DFT results

cubic Ni3Si (Pm-3m), Bi impurity, chemical-potential range limited by precipitation of the pure elements or by vacancies forming spontaneously, without other compounds as competing phases | optB86b-vdW on r2SCAN geometries (remark: the same calculation in r2SCAN missed its lab check; this route is in doubt) | activation energy for Ni-vacancy-mediated diffusion at equilibrium under Ni-rich conditions, referenced to the most stable site: 4.69 eV | activation energy for Ni-vacancy-mediated diffusion at equilibrium under Si-rich conditions, referenced to the most stable site: 1.68 eV